At the r2SCAN+rVV10 level, the reaction SiMe3(NMe2) → SiC5H15N(H)* (in which the surface's O-H bond parts, with what it took from the surface in brackets; SiMe3(NMe2) = (dimethylamino)trimethylsilane) on hydroxylated rutile SnO2(110), with 4.7 terminal OH and 4.7 bridging OH per nm² (1.29 nm² cell) (remark: sensitive to the slab's thickness) shows a length of the N-H bond created by the reaction, measured in the product of 1.09 Å.